First-principles data

[LC-ωPBE-D3(BJ)/SMD//B3LYP-D4] breaking of the Si-N bond by OH⁻(aq) in SiN_x modeled as the cluster Si(NH₂)₂(OH)-NH₂, with 3 extra explicit water molecules and 1 M etchant, via an associative route (remark: this method missed its lab check; the change with temperature is unreliable; ωB97M-V's Si-N barriers are far below those from measured etch rates): base-10 logarithm of the per-bond Eyring rate in s⁻¹ at 80 °C and an etchant concentration of 1 mol L⁻¹ = 0.6
[r2SCAN-D4/SMD//B3LYP-D4] the aqueous cleavage of the Si-Sn bond of SiF3-SnH3 (a cluster model of SiGeSn) by OH⁻, 3 further explicit waters, etchant at 1 mol/L, associative path (remark: this method missed its lab check; the change with temperature is unreliable; rough, as its top isn't a saddle): base-10 logarithm of the per-bond Eyring rate in s⁻¹ at 80 °C and an etchant concentration of 1 mol L⁻¹ = 6.6
[r2SCAN-D4/SMD//B3LYP-D4] H₃PO₄-assisted hydrolysis of the Si–O bond in the SiO₂ cluster model Si(OSiH₃)₂F-OSiH₃ in aqueous solution, with 3 extra explicit water molecules and 1 M etchant, via an associative route (remark: this method missed its lab check; the change with temperature is unreliable): base-10 logarithm of the per-bond Eyring rate in s⁻¹ at 80 °C and an etchant concentration of 1 mol L⁻¹ = 2.3, base-10 logarithm of the per-bond Eyring rate in s⁻¹ at 160 °C and an etchant concentration of 1 mol L⁻¹ = 2.2
[LC-ωPBE-D3(BJ)/SMD//B3LYP-D4] GeH₂(SiH₃)-H + HO₂⁻ reaction (Ge-H oxidation in water, cluster model of SiGe), 3 additional explicit water molecules, 1 M etchant, single-step oxidation (remark: this method missed its lab check; the change with temperature is unreliable; B3LYP-D4 and ωB97M-V disagree, so the saddle may be misplaced; ωB97M-V's barriers for Ge and SiGe are far above those from measured etch rates): base-10 logarithm of the per-bond Eyring rate in s⁻¹ at 80 °C and an etchant concentration of 1 mol L⁻¹ = -12.2
[PBE0-D3(BJ)/SMD//B3LYP-D4] aqueous reaction SiF₃-OB(OH)₃⁻ + HF (Si–O cleavage, cluster model of borosilicate glass), with 3 extra explicit water molecules and 1 M etchant, via an associative route (remark: this method missed its lab check; the change with temperature is unreliable): base-10 logarithm of the per-bond Eyring rate in s⁻¹ at 80 °C and an etchant concentration of 1 mol L⁻¹ = 8.6
[ωB97M-V/C-PCM//B3LYP-D4] H₂PO₄⁻ attack on an In(OH)₂(H₂O)-OIn(OH)₂(H₂O) cluster representing In₂O₃ with In–O bond rupture in aqueous medium, plus 3 explicit H2O, etchant conc. 1 M, route beginning with attachment of the incoming group to the metal (remark: this method missed its lab check; the change with temperature is unreliable; the metal has fewer neighbors than in many solids, so may react far more easily than its film; the metal may hold too few waters; ωB97M-V's barriers on metals are below measured ones; forms with a further bridge, which can be much lower, were left out): base-10 logarithm of the per-bond Eyring rate in s⁻¹ at 80 °C and an etchant concentration of 1 mol L⁻¹ = 3.6, base-10 logarithm of the per-bond Eyring rate in s⁻¹ at 160 °C and an etchant concentration of 1 mol L⁻¹ = 5.2
[PBE0-D3(BJ)/SMD//B3LYP-D4] the aqueous cleavage of the Si-Si bond of Si(SiH3)2(OH)-SiH3 (a cluster model of silicon) by two HF, 3 further explicit waters, etchant at 1 mol/L, its parts already together, associative path (remark: this method missed its lab check; the change with temperature is unreliable): common logarithm of the transition-state theory (TST) rate per bond per second with 1 molar pre-associated etchant at 80 °C = -4.8
[PBE0-D3(BJ)/SMD//B3LYP-D4] the aqueous cleavage of the Si-Si bond of Si(OH)3-SiH3 (a cluster model of silicon) by OH⁻, 6 further explicit waters, etchant at 1 mol/L, associative path (remark: this method missed its lab check; the change with temperature is unreliable): base-10 logarithm of the per-bond Eyring rate in s⁻¹ at 80 °C and an etchant concentration of 1 mol L⁻¹ = 3.7